{"compound": "strontium platinum titanium oxide (Sr2PtTiO6)", "space_group": "I4/m", "system": "hole-type charge carriers", "method": "r²SCAN + spin-orbit coupling", "remark": "The undoped crystal's own electrons and holes change the coefficient by 10 μV/K or more up to 10¹⁸ per cm³ at 900 K, and the second set's often at heavier doping and lower temperature too. Those values hang on the gap, and on giving electrons and holes the same relaxation time. r2SCAN usually makes a gap too narrow. HSE06 gives these bands a gap of 2.48 eV", "S at carrier concentration 1e+18 cm⁻³ and T = 600 K [uV/K]": 788, "S at carrier concentration 1e+19 cm⁻³ and T = 600 K [uV/K]": 590, "S at carrier concentration 1e+20 cm⁻³ and T = 600 K [uV/K]": 393, "S at carrier concentration 1e+21 cm⁻³ and T = 600 K [uV/K]": 200}
{"compound": "elpasolite Cs2NaYBr6", "space_group": "Fm-3m", "system": "negative charge carriers (e⁻)", "method": "HSE06 + spin-orbit coupling", "S at carrier concentration 1e+18 cm⁻³ and T = 600 K [uV/K]": -743, "S at carrier concentration 1e+19 cm⁻³ and T = 600 K [uV/K]": -544, "S at carrier concentration 1e+20 cm⁻³ and T = 600 K [uV/K]": -348, "S at carrier concentration 1e+21 cm⁻³ and T = 600 K [uV/K]": -160}
{"compound": "InSiTe3", "space_group": "P-31m", "system": "negative charge carriers (e⁻)", "method": "HSE06 + spin-orbit coupling", "S at carrier concentration 1e+18 cm⁻³ and T = 600 K [uV/K]": -561, "S at carrier concentration 1e+19 cm⁻³ and T = 600 K [uV/K]": -364, "S at carrier concentration 1e+20 cm⁻³ and T = 600 K [uV/K]": -180, "S at carrier concentration 1e+21 cm⁻³ and T = 600 K [uV/K]": -60}
{"compound": "BaTa2O3(PO4)2", "space_group": "R-3m", "system": "hole-type charge carriers", "method": "HSE06 + spin-orbit coupling", "S at carrier concentration 1e+18 cm⁻³ and T = 600 K [uV/K]": 795, "S at carrier concentration 1e+19 cm⁻³ and T = 600 K [uV/K]": 597, "S at carrier concentration 1e+20 cm⁻³ and T = 600 K [uV/K]": 398, "S at carrier concentration 1e+21 cm⁻³ and T = 600 K [uV/K]": 198}
{"compound": "ordered CdSnSb0.5As1.5", "space_group": "C2", "system": "negative charge carriers (e⁻)", "method": "r²SCAN + spin-orbit coupling", "remark": "The undoped crystal's own electrons and holes change the coefficient by 10 μV/K or more up to 10¹⁸ per cm³ at 300 K, up to 10¹⁸ at 600 K and up to 10¹⁹ at 900 K, and the second set's often at heavier doping and lower temperature too. Those values hang on the gap, and on giving electrons and holes the same relaxation time. r2SCAN usually makes a gap too narrow. HSE06 gives these bands a gap of 0.11 eV", "S at carrier concentration 1e+18 cm⁻³ and T = 600 K [uV/K]": -72, "S at carrier concentration 1e+19 cm⁻³ and T = 600 K [uV/K]": -76}
{"compound": "SrCuNb2O6F", "space_group": "I-4m2", "system": "negative charge carriers (e⁻)", "method": "HSE06 + spin-orbit coupling", "S at carrier concentration 1e+18 cm⁻³ and T = 600 K [uV/K]": -606, "S at carrier concentration 1e+19 cm⁻³ and T = 600 K [uV/K]": -408, "S at carrier concentration 1e+20 cm⁻³ and T = 600 K [uV/K]": -211, "S at carrier concentration 1e+21 cm⁻³ and T = 600 K [uV/K]": -46}
{"compound": "half-Heusler YNiBi", "system": "hole-type charge carriers", "method": "r²SCAN + spin-orbit coupling", "remark": "The undoped crystal's own electrons and holes change the coefficient by 10 μV/K or more up to 10¹⁸ per cm³ at 300 K, up to 10¹⁹ at 600 K and up to 10²⁰ at 900 K, and the second set's often at heavier doping and lower temperature too. Those values, of which some even have their sign reversed, hang on the gap, and on giving electrons and holes the same relaxation time. HSE06 gives these bands a gap of 0.17 eV", "S at carrier concentration 1e+18 cm⁻³ and T = 600 K [uV/K]": 26, "S at carrier concentration 1e+19 cm⁻³ and T = 600 K [uV/K]": 113, "S at carrier concentration 1e+20 cm⁻³ and T = 600 K [uV/K]": 149, "S at carrier concentration 1e+21 cm⁻³ and T = 600 K [uV/K]": 52}
{"compound": "rubidium beryllium borate fluoride", "space_group": "R32", "system": "negative charge carriers (e⁻)", "method": "r²SCAN + spin-orbit coupling", "S at carrier concentration 1e+18 cm⁻³ and T = 600 K [uV/K]": -507, "S at carrier concentration 1e+19 cm⁻³ and T = 600 K [uV/K]": -311, "S at carrier concentration 1e+20 cm⁻³ and T = 600 K [uV/K]": -134}